| compound | theory | VBM of the film relative to the substrate [eV] | CBM of the film relative to the substrate [eV] |
|---|---|---|---|
| R-3c Ba3W2O9(11-23) on Pnma NaMgF3(001) | r2SCAN+rVV10 with HSE06 band edges | 2.41 | -2.27 |
| hexagonal MoS2(0001) deposited on cubic GaAs(110) | r2SCAN+rVV10 with HSE06 band edges | -0.50 | -0.36 |
| α-BaCu2S2(100) deposited on orthorhombic BaTiO3(100) | r2SCAN+rVV10 with HSE06 band edges | 2.91 | 1.43 |
| cuprite Cu2O(111) deposited on cubic ZrO2(111) | r2SCAN+rVV10 with HSE06 band edges | 2.34 | -0.70 |